First-principles data

At the ωB97X-D3(BJ) level, the gas-phase oxidative addition of CH$_{3}$CH$_{2}$I to Mo(CH$_{2}$CHCHCH$_{2}$)$_{2}$ to form Mo(CH$_{2}$CHCHCH$_{2}$)$_{2}$(C$_{2}$H$_{5}$)I shows a singlet TS entropy relative to isolated reactants (T = 298 K, p = 1 bar) of -201.6 J/(mol K) and a zero-point energy correction to the activation enthalpy from separated reactants (singlet pathway) of 6.0 kJ mol⁻¹.
At the ωB97X-D3(BJ) level, the gas-phase reaction Mo(N(CH3)2)4 + Si(OH)(NH2)3 → Mo(OSi(NH2)3)(N(CH3)2)3 + HN(CH3)2 (second reactant: a molecular model of a silanol on nitride; surface modeled: silicon nitride) shows a singlet TS entropy relative to isolated reactants (T = 298 K, p = 1 bar) of -198.8 J/(mol K) and a zero-point energy correction to the activation enthalpy from separated reactants (singlet pathway) of -0.8 kJ mol⁻¹.
According to ωB97X-D3(BJ), the gas-phase oxidative addition NbCp(CO)3 + H2O → NbHCp(OH)(CO)3 has a singlet TS entropy relative to isolated reactants (T = 298 K, p = 1 bar) of -149.6 J/(mol K) and a zero-point energy correction to the activation enthalpy from separated reactants (singlet pathway) of -4.3 kJ mol⁻¹.
According to ωB97X-D3(BJ), the gas-phase abstraction Al(CH3CH(CH3)O)(CH3)2 + NH2 → Al(CH3CH(CH3)O)(CH2)(CH3) + NH3 has an entropy change from separated reactants to the transition state on the doublet potential energy surface at 298 K and 1 bar of -169.6 J/(mol K) and a zero-point energy of the doublet transition state relative to the separated reactants of 2.4 kJ mol⁻¹.
At the ωB97X-D3(BJ) level, the protonolysis channel of the gas-phase Co(CH$_{2}$CHCH$_{2}$)(CO)$_{3}$ + CH$_{3}$CH(CH$_{3}$)OH reaction leading to Co(CH$_{3}$CH(CH$_{3}$)O)(CO)$_{3}$ + CH$_{3}$CHCH$_{2}$ shows a ΔS‡(298 K, 1 bar) from separated reactants on the triplet surface of -140.5 J/(mol K) and a zero-point energy contribution to the activation enthalpy relative to the separated reactants on the triplet pathway of -21.1 kJ mol⁻¹.
According to ωB97X-D3(BJ), the homogeneous gas reaction in which RhCl3 and SiH(CH3)3 swap ligands to yield RhHCl2 and SiCl(CH3)3 (remark: a ground state's spin is unsure) has a ΔS‡(298 K, 1 bar) from separated reactants on the triplet surface of -160.3 J/(mol K) and a zero-point energy contribution to the activation enthalpy relative to the separated reactants on the triplet pathway of 2.6 kJ mol⁻¹.
According to ωB97X-D3(BJ), the gas-phase ligand exchange Ga(CH3)3 + SiF4 → Ga(CH3)2F + SiF3CH3 has a singlet TS entropy relative to isolated reactants (T = 298 K, p = 1 bar) of -173.7 J/(mol K) and a zero-point energy correction to the activation enthalpy from separated reactants (singlet pathway) of 7.6 kJ mol⁻¹.
According to ωB97X-D3(BJ), the gas-phase ligand-exchange reaction SiH$_{3}$I + AlH$_{3}$ → SiH$_{4}$ + AlH$_{2}$I has a singlet TS entropy relative to isolated reactants (T = 298 K, p = 1 bar) of -130.3 J/(mol K) and a zero-point energy correction to the activation enthalpy from separated reactants (singlet pathway) of 10.2 kJ mol⁻¹.